Compound & Case & Method & Remark & C_Q(¹¹⁵In) [MHz] \\
\hline
amorphous InGaZnO4 & In atom (bonded to 6 O; to 5 O without the defect; 2.65 Å from the defect) at interstitial H (charge +1; as a hydroxyl; nearest metals In at 2.6 Å, In at 2.7 Å, Ga at 3.0 Å, Ga at 3.0 Å and Zn at 3.4 Å) & LAK on r2SCAN geometries & such values missed their lab check, which had only other elements; a learned potential made the glass & 335 \\